Computed values

1. BaCa2Sn in Cmcm: PET-OMat-S (machine-learned potential) shear modulus (Hill average) 12.70 GPa, Young's modulus (Hill average) 31.76 GPa, Poisson's ratio (Hill average) 0.250, longitudinal speed of sound in a polycrystal 3.317 km/s, transverse speed of sound in a polycrystal 1.915 km/s, elastic Debye temperature 184.6 K
2. ZnCuS2 in P-4m2: GGA-PBEsol shear modulus (Hill average) 24.14 GPa, Young's modulus (Hill average) 66.22 GPa, Poisson's ratio (Hill average) 0.371, longitudinal speed of sound in a polycrystal 5.153 km/s, transverse speed of sound in a polycrystal 2.330 km/s, elastic Debye temperature 298.3 K
3. ScAlCl6 in R3: PET-OMat-S+D3(BJ) (machine-learned potential) shear modulus (Hill average) 9.50 GPa, Young's modulus (Hill average) 24.33 GPa, highest zone-centre vibration of the computed cell 392.8 cm⁻¹, energy of mixing from ScCl3 and AlCl3 in the R-3 structure 7.653 meV/atom, Poisson's ratio (Hill average) 0.281
4. AgCu6 in R-3: EAM (force field) shear modulus (Hill average) 41.73 GPa, Young's modulus (Hill average) 114.0 GPa, elastic constant C11 218.7 GPa, elastic constant C12 114.1 GPa, elastic constant C13 94.39 GPa, elastic constant C33 232.8 GPa
5. Ca2HFCl2 in P-4m2: r²SCAN+D3(BJ) shear modulus (Hill average) 31.64 GPa, Young's modulus (Hill average) 79.78 GPa, elastic constant C11 107.9 GPa, elastic constant C12 31.35 GPa, elastic constant C13 42.82 GPa, elastic constant C33 62.40 GPa
6. BaAg3Sb2 in C2/m: PET-OMAD-S (machine-learned potential) shear modulus (Hill average) 17.38 GPa, Young's modulus (Hill average) 47.05 GPa, Poisson's ratio (Hill average) 0.353, longitudinal speed of sound in a polycrystal 3.130 km/s, transverse speed of sound in a polycrystal 1.490 km/s, elastic Debye temperature 170.9 K
7. Ru4RhAl5 in P4/m: SevenNet-l3i5 (machine-learned potential) shear modulus (Hill average) 70.88 GPa, Young's modulus (Hill average) 191.0 GPa, elastic constant C11 311.0 GPa, elastic constant C12 165.7 GPa, elastic constant C13 148.4 GPa, elastic constant C33 327.8 GPa
8. Zr4NbC4 in I4/m: PET-OMat-S (machine-learned potential) shear modulus (Hill average) 135.0 GPa, Young's modulus (Hill average) 325.2 GPa, elastic constant C11 378.6 GPa, elastic constant C12 81.44 GPa, elastic constant C13 89.61 GPa, elastic constant C33 369.8 GPa
9. Rb2In2As2O in C2/m: MACE-MPA-0+D3(BJ) (machine-learned potential) shear modulus (Hill average) 15.68 GPa, Young's modulus (Hill average) 40.60 GPa, Poisson's ratio (Hill average) 0.294, longitudinal speed of sound in a polycrystal 3.262 km/s, transverse speed of sound in a polycrystal 1.761 km/s, elastic Debye temperature 196.1 K
10. Rh3In2S2 shandite: PET-OMat-S (machine-learned potential) shear modulus (Hill average) 57.66 GPa, Young's modulus (Hill average) 145.9 GPa, elastic constant C11 199.1 GPa, elastic constant C12 63.67 GPa, elastic constant C13 59.61 GPa, elastic constant C33 169.2 GPa
11. SrZrSb2O8 in Cmmm: HSE shear modulus (Hill average) 80.39 GPa, Young's modulus (Hill average) 208.6 GPa, Poisson's ratio (Hill average) 0.297, longitudinal speed of sound in a polycrystal 6.959 km/s, transverse speed of sound in a polycrystal 3.737 km/s, elastic Debye temperature 525.3 K
12. Sn3GeSi9C in Cm: GGA-PBEsol shear modulus (Hill average) 48.83 GPa, Young's modulus (Hill average) 121.3 GPa, highest zone-centre vibration of the computed cell 690.7 cm⁻¹, energy of mixing from Ge4Si9C and Sn4Si9C in the Cm structure 7.550 meV/atom, Poisson's ratio (Hill average) 0.243, longitudinal speed of sound in a polycrystal 6.035 km/s